Calculated properties

With HSE06-D3//r²SCAN+rVV10, we obtain for H$_2$Se on am-SiO$_2$ with a surface OH concentration of 4.1×10¹⁴ cm⁻² (not dissociated, surface concentration 0.69E14 cm-2) (remark: the same calculation in r2SCAN+rVV10 missed its lab check; one small patch, and a learned potential made the glass; the surface is metastable, as it has a lower form) an adsorbate binding energy E$_b$ (more negative = stronger binding) of -0.57 eV.

Calculations on the IrF$_6$ adsorbate on Ir(111) with rev-vdW-DF2 (remark: this method missed its lab check) yield an adsorption energy ΔE$_{ads}$ (exothermic negative) of -2.34 eV and an energy of formation from Ir(s), HF(g) and H$_2$(g) of 3.65 eV.

With r²SCAN+rVV10, we obtain for AlEt3 adsorbed on hydroxylated α-Al2O3(0001), with 15.3 bridging OH per nm² (not dissociated, surface concentration 0.73E14 cm-2) (remark: not checked against measurements; counts from the monomer, though the vapour can be largely dimers) an adsorbate binding energy E$_b$ (more negative = stronger binding) of -1.82 eV.

With optB88-vdW//rev-vdW-DF2, we obtain for Al(Me-amd)(C$_2$H$_5$)$_2$ surface species on Al/Co-terminated CoAl(110) (Me-amd: N,N'-dimethylacetamidinate) (remark: the same calculation in rev-vdW-DF2 missed its lab check) an adsorption energy ΔE$_{ads}$ (exothermic negative) of -1.93 eV and a formation energy referenced to solid Al and gas-phase CH$_4$, NH$_3$ and H$_2$ of 3.88 eV.

Calculations on CH$_4$ on clean Ru(0001) (not dissociated, surface concentration 0.99E14 cm-2) with vdW-DF2 (remark: the same calculation in r2SCAN+rVV10 missed its lab check) yield an adsorbate binding energy E$_b$ (more negative = stronger binding) of -0.13 eV.

With RPBE-D3//r²SCAN+rVV10, we obtain for CO2 adsorbed on 4H-SiC(0001), with one H on each top Si atom (coverage 1.02 per nm², intact) (remark: not checked against measurements) an adsorbate binding energy E$_b$ (more negative = stronger binding) of -0.14 eV.

With vdW-DF2, we obtain for Zr(NMe2)4 adsorbed on bare TiN(100) (coverage 0.86 per nm², intact) (remark: the same calculation in r2SCAN+rVV10 missed its lab check) an adsorbate binding energy E$_b$ (more negative = stronger binding) of -2.00 eV.

With rev-vdW-DF2, we obtain for CH$_3$CCH adsorbed on Al-terminated γ-TiAl(110) (remark: this method missed its lab check) an adsorption energy ΔE$_{ads}$ (exothermic negative) of -2.48 eV and an E$_f$ (vs. CH$_4$(g), H$_2$(g)) of 2.35 eV.

With rev-vdW-DF2//r²SCAN+rVV10, we obtain for MeOH adsorbed on Si(111), with one Cl on each top Si atom (not dissociated, surface concentration 0.87E14 cm-2) (remark: not checked against measurements) an adsorbate binding energy E$_b$ (more negative = stronger binding) of -0.18 eV.

With r²SCAN+rVV10, we obtain for MeSO3H adsorbed on β-Si3N4(0001) with 6.0 NH2 and 6.0 NH per nm² (coverage 0.67 per nm², intact) (remark: not checked against measurements; at best metastable, as a reacted form is lower in r2SCAN+rVV10) an adsorbate binding energy E$_b$ (more negative = stronger binding) of -0.53 eV.

Calculations on AlCl3 adsorbed on AlN(0001), with three F for every four top Al atoms (coverage 1.00 per nm², intact) with HSE06-D3//r²SCAN+rVV10 (remark: not checked against measurements; partly dissociated, with a bond stretched by over 18%; the slab has an unscreened polarization field; counts from the monomer, though the vapour can be largely dimers; at best metastable, as a reacted form is lower in r2SCAN+rVV10; a bond of the surface opens) yield an adsorbate binding energy E$_b$ (more negative = stronger binding) of -3.94 eV.

With HSE06-D3//r²SCAN+rVV10, we obtain for SiH$_4$ on amorphous Si$_2$N$_2$O with NH$_2$, OH and NH surface densities of 1.7, 3.4 and 3.4 nm⁻² (not dissociated, surface concentration 0.85E14 cm-2) (remark: not checked against measurements; one small patch, and a learned potential made the glass; the surface is metastable, as it has a lower form) an adsorbate binding energy E$_b$ (more negative = stronger binding) of -0.35 eV.

With rev-vdW-DF2//r²SCAN+rVV10, we obtain for MgCp2 adsorbed on Si0.5Ge0.5(100)-(2×1), with one Cl on each dimer atom (coverage 0.82 per nm², intact) (remark: not checked against measurements; one random arrangement of the alloy; at best metastable, as a reacted form is lower in r2SCAN+rVV10) an adsorbate binding energy E$_b$ (more negative = stronger binding) of -0.43 eV.

Calculations on TaF3 adsorbed on N-terminated ε-TaN(10-11) with rev-vdW-DF2 (remark: this method missed its lab check) yield an adsorption energy ΔE$_{ads}$ (exothermic negative) of -4.88 eV and an energy of formation from Ta(s), HF(g) and H$_2$(g) of -5.54 eV.

With rev-vdW-DF2//r²SCAN+rVV10, we obtain for Co(CO)$_3$(NO) adsorbate on a hydroxylated monoclinic ZrO$_2$($\bar{1}$11) surface with a bridging OH coverage of 4.5 per nm² (not dissociated, surface concentration 0.75E14 cm-2) (remark: not checked against measurements) an adsorbate binding energy E$_b$ (more negative = stronger binding) of -0.45 eV.

With RPBE-D3//r²SCAN+rVV10, we obtain for AlMe2Cl adsorbed on bare tetragonal SrTiO3(001), TiO2-ended (not dissociated, surface concentration 0.83E14 cm-2) (remark: not checked against measurements; partly dissociated, with a bond stretched by over 18%; the real surface's reconstruction is left out; counts from the monomer, though the vapour can be largely dimers; at best metastable, as a reacted form is lower in r2SCAN+rVV10) an adsorbate binding energy E$_b$ (more negative = stronger binding) of -2.31 eV.

Calculations on CHF$_3$ on clean anatase TiO$_2$(101) (not dissociated, surface concentration 0.86E14 cm-2) with HSE06-D3//r²SCAN+rVV10 (remark: not checked against measurements) yield an adsorbate binding energy E$_b$ (more negative = stronger binding) of -0.44 eV.

With r²SCAN+rVV10, we obtain for AlCl₃ on m-HfO₂(1̄11) bearing 2.3 singly coordinated OH, 2.3 bridging OH and 2.3 molecular H₂O per nm² (molecular adsorption, coverage 0.76 nm⁻²) (remark: not checked against measurements; counts from the monomer, though the vapour can be largely dimers; a bond of the surface opens) an adsorbate binding energy E$_b$ (more negative = stronger binding) of -3.00 eV.

Calculations on Si$_2$Cl$_6$/h-BN (freestanding monolayer) (not dissociated, surface concentration 0.74E14 cm-2) with rev-vdW-DF2//r²SCAN+rVV10 (remark: not checked against measurements) yield an adsorbate binding energy E$_b$ (more negative = stronger binding) of -0.44 eV.

With HSE06-D3//r²SCAN+rVV10, we obtain for RuCp2 adsorbed on hydroxylated rutile SnO2(110), with 4.7 terminal OH and 4.7 bridging OH per nm² (not dissociated, surface concentration 0.78E14 cm-2) (remark: not checked against measurements; the gap nearly closes, so it's sensitive to the cell and method; depends on the slab's thickness) an adsorbate binding energy E$_b$ (more negative = stronger binding) of -0.69 eV.

With optB88-vdW//rev-vdW-DF2, we obtain for CoCp2 adsorbed on Co/Si-terminated CoSi(100) (remark: the same calculation in rev-vdW-DF2 missed its lab check) an adsorption energy ΔE$_{ads}$ (exothermic negative) of -1.42 eV and an energy of formation from Co(s), CH$_4$(g) and H$_2$(g) of 10.94 eV.

Calculations on AlHCl2 adsorbed on Mo(110) with r²SCAN+rVV10//rev-vdW-DF2 (remark: the same calculation in rev-vdW-DF2 missed its lab check; some starts fell apart, so it may be short-lived) yield an adsorption energy ΔE$_{ads}$ (exothermic negative) of -2.93 eV and an energy of formation from Al(s), HCl(g) and H$_2$(g) of -4.61 eV.

With vdW-DF2, we obtain for NbF$_5$ on clean Cu(111) (not dissociated, surface concentration 1.14E14 cm-2) (remark: the same calculation in r2SCAN+rVV10 missed its lab check; counts from the monomer, though the vapour can be largely dimers) an adsorbate binding energy E$_b$ (more negative = stronger binding) of -0.29 eV.

With RPBE-D3//r²SCAN+rVV10, we obtain for HCl on hydroxylated bixbyite Y$_2$O$_3$(111) with 3.1 bridging OH per nm² (not dissociated, surface concentration 0.52E14 cm-2) (remark: not checked against measurements; at best metastable, as a reacted form is lower in r2SCAN+rVV10) an adsorbate binding energy E$_b$ (more negative = stronger binding) of -0.23 eV.

Calculations on adsorbed SiF$_4$ on the Si termination of C49-TiSi$_2$(021) (indexed with a < c < b) with rev-vdW-DF2 (remark: this method missed its lab check) yield an adsorption energy ΔE$_{ads}$ (exothermic negative) of -0.19 eV and an energy of formation from HF(g), SiH$_4$(g) and H$_2$(g) of -5.34 eV.

Calculations on SiI$_3$OH adsorbate on Mo$_5$Si$_3$(110), Si-terminated with optB88-vdW//rev-vdW-DF2 (remark: the same calculation in rev-vdW-DF2 missed its lab check) yield an adsorption energy ΔE$_{ads}$ (exothermic negative) of -1.08 eV and an energy of formation from H$_2$O(g), SiH$_4$(g), HI(g) and H$_2$(g) of -3.98 eV.

With rev-vdW-DF2, we obtain for MoCl5 adsorbed on bare NiSi(010), in the setting Pnma, whose b is the shortest axis (coverage 0.89 per nm², intact) (remark: not checked against measurements; may include a relaxation of the slab itself; partly dissociated, with a bond stretched by over 18%; the thin slab distorts; the surface is metastable, as it has a lower form; at best metastable, as a reacted form is lower in r2SCAN+rVV10) an adsorbate binding energy E$_b$ (more negative = stronger binding) of -3.82 eV.

Calculations on CO adsorbed on Al/Sc-terminated Al3Sc(111) with RPBE//rev-vdW-DF2 (remark: the same calculation in rev-vdW-DF2 missed its lab check; some starts fell apart, so it may be short-lived) yield an adsorption energy ΔE$_{ads}$ (exothermic negative) of -0.79 eV and an energy of formation from CH$_4$(g), H$_2$O(g) and H$_2$(g) of 1.93 eV.

Calculations on RhCl(PF₃)₂ on Rh(111) with 12.7 preadsorbed H atoms per nm² (surface cell area 1.57 nm²) with r²SCAN+rVV10//rev-vdW-DF2 (remark: the same calculation in rev-vdW-DF2 missed its lab check on clean surfaces; the slab's lower magnetic state isn't used) yield an adsorption energy ΔE$_{ads}$ (exothermic negative) of -3.30 eV.

Calculations on atomic Cl adsorbed on bare Ag(111) (coverage 0.87 per nm²) with r²SCAN+rVV10 (remark: this method missed its lab check) yield an adsorbate binding energy E$_b$ (more negative = stronger binding) of -3.35 eV and an energy of adsorption from half an isolated Cl$_2$ molecule of -2.04 eV.

With vdW-DF2, we obtain for CH3COOH on the clean Pd(111) surface (not dissociated, surface concentration 0.95E14 cm-2) (remark: the same calculation in r2SCAN+rVV10 missed its lab check) an adsorbate binding energy E$_b$ (more negative = stronger binding) of -0.51 eV.

Calculations on SiPh(OMe)3 adsorbed on bare Cu2O(111) (not dissociated, surface concentration 0.81E14 cm-2) with HSE06-D3//r²SCAN+rVV10 (remark: not checked against measurements; the surface is metastable, as it has a lower form) yield an adsorbate binding energy E$_b$ (more negative = stronger binding) of -2.81 eV.